A P dopant on a N site (PN) in rock-salt HfN (1 in 16) was studied in MACE-MPA-0 (machine-learned potential), where its ΔE$_{sub}$ equals 2.53 eV. Within PBEsol, a Ga dopant on a Si site (GaSi) (site 2 of 3) in PbSiC$_2$ (#156) (1 in 9) is found to have a ΔE$_{sub}$ of 0.96 eV. Within MACE-MPA-0+D3(BJ) (machine-learned potential), a S dopant on a N site (SN) (next to 2 Al and 4 Ga) in Al$_2$GaN$_3$ (#139) (1 in 15) is found to have a ΔE$_{sub}$ of 2.79 eV. An As dopant on a Se site (AsSe) (next to 3 Ti) in TiPtSe$_4$ (#164) (1 in 16) was studied in rev-vdW-DF2 (remark: doubtful: it includes the strain energy of another functional's geometry), where its ΔE$_{sub}$ equals 1.29 eV. Within MACE-MPA-0+D3(BJ) (machine-learned potential), Cr substituting for W (next to 4 S and 2 Se) in W2S3Se (C2/m) (1 in 8) is found to have a ΔE$_{sub}$ of 1.13 eV. A Ga dopant on a Si site (GaSi) in low cristobalite (SiO$_2$) (1 in 8) was studied in LDA (remark: doubtful: it includes the strain energy of another functional's geometry), where its ΔE$_{sub}$ equals 5.85 eV. Within PBEsol, P substituting for O (site 1 of 4) in Y2TaNbO8 (C2) (1 in 16) is found to have a ΔE$_{sub}$ of 7.46 eV. Bi substituting for Mo (site 2 of 2) in TiMo3N4 (P-6m2) (1 in 12) was studied in PBEsol, where its ΔE$_{sub}$ equals 5.92 eV. Sn substituting for In (site 2 of 2) in InAl2P3 (Cm) (1 in 6) was studied in MACE-MPA-0 (machine-learned potential), where its ΔE$_{sub}$ equals 0.51 eV. Within LDA, As substituting for Se in MoSSe (P-6m2) (under +2% of biaxial strain in the (0001) plane, 1 in 8) (remark: doubtful: it includes the strain energy of another functional's geometry) is found to have a ΔE$_{sub}$ of 1.52 eV. Within PBE+D3(BJ), Br substituting for S (next to 3 Sn) in ZrSnS2Se2 (P3m1) (1 in 8) is found to have a ΔE$_{sub}$ of -0.19 eV. Within r2SCAN, an As dopant on a Si site (AsSi) (next to 5 Ge and 5 W) in WGeSi (#8) (1 in 12) is found to have a ΔE$_{sub}$ of 1.05 eV. Within RPBE, a Si dopant on an Al site (SiAl) (site 2 of 3) in Be$_2$Al$_3$GaO$_8$ (#6) (1 in 9) (remark: doubtful: it includes the strain energy of another functional's geometry) is found to have a ΔE$_{sub}$ of 2.69 eV. A Pt dopant on a Pd site (PtPd) in PdAu$_2$In$_3$ (#65) (1 in 6) was studied in r2SCAN (remark: doubtful: it includes the strain energy of another functional's geometry), where its ΔE$_{sub}$ equals 0.25 eV. A P dopant on a Ge site (PGe) in ordered Ge$_{0.25}$Si$_{0.75}$ (#115) (1 in 8) was studied in PBEsol, where its ΔE$_{sub}$ equals 0.13 eV. Hg substituting for Al in calcite-type AlBO3 (R-3c) (1 in 8) was studied in SevenNet-0 (machine-learned potential), where its ΔE$_{sub}$ equals 7.86 eV.